DFT results

Compound & Space group & System & Functional & Remark & Result \\
\hline
adatom-bearing Fe(110) & - & added Fe atom (originally bonded to 4 Fe) carrying 2 Cl and 1 PMe3, surface area of 1.44 nm² per cell & r2SCAN+rVV10 & a ligand lies nearer to the terrace than to the adatom; a state may be metastable & Fe Bader charge 0.48 e; total ligand charge from Bader analysis -1.21 e; displacement of the Fe atom away from the surface 0.11 Å; length of the shortest bond between Fe and a surface atom 2.35 Å; number of surface bonds retained by the Fe atom 3 \\
rhombohedral BaTiO₃ & - & point defect Fe_Ti & DFT-r2SCAN & - & Bader charge of the Fe atom in charge state +3 1.97 e; Bader charge of the Fe atom in charge state +2 1.94 e; Bader charge of the Fe atom in charge state +1 1.92 e; Bader charge of the Fe atom in charge state -1 1.84 e; Bader charge of the Fe atom in charge state -2 1.54 e \\
rhombohedral Bi₂Te₃ & R3̄m & point defect Fe_Bi & r2SCAN+rVV10 & - & Bader charge of the Fe atom in charge state 0 0.88 e; Bader charge of the Fe atom in charge state -1 0.80 e \\
5-fold site on the FeF₃(011̄2) surface & - & top Fe atom (originally bonded to 5 F) carrying 3 hfac (the surface has 3 F fewer), surface area of 1.33 nm² per cell & r2SCAN+rVV10 & a state may be metastable; crowded by its periodic images & Fe Bader charge 2.00 e; total ligand charge from Bader analysis -1.86 e; displacement of the Fe atom away from the surface 2.73 Å; length of the shortest bond between Fe and a surface atom 1.93 Å; number of surface bonds retained by the Fe atom 2 \\
rhombohedral Sb2Te3 & R-3m & interstitial Fe & r2SCAN+rVV10 & - & Bader charge of the Fe atom in charge state +2 0.70 e; Bader charge of the Fe atom in charge state +1 0.59 e; Bader charge of the Fe atom in charge state 0 0.35 e \\